First-principles data

When HCO adsorbed on the Rh(211) surface with 1.7 preadsorbed EtCp ligands per nm² (slab cell with a surface area of 1.78 nm²) is calculated with RPBE//rev-vdW-DF2 (remark: the same calculation in rev-vdW-DF2 missed its lab check on clean surfaces; the clean surface's cell may differ in width), the shift in adsorption energy vs. the clean surface (positive if weaker) is -0.37 eV. We ran transition-state theory on PBEsol with r2SCAN+rVV10's prefactor on a single Au adatom on Ta(110) under 3% of biaxial tension (remark: not checked against measurements) and found that its single-path hopping rate in the most favourable direction at 25 °C is 65000 s⁻¹, its single-path hopping rate in the most favourable direction at 100 °C is 1.7e+06 s⁻¹, its single-path hopping rate in the most favourable direction at 250 °C is 6.6e+07 s⁻¹ and its single-path hopping rate in the most favourable direction at 400 °C is 5.1e+08 s⁻¹.